Computed values

Ca<sub>2</sub>MoO<sub>5</sub> (No. 5) by DFT-r2SCAN => average volume per atom 15 Å3/atom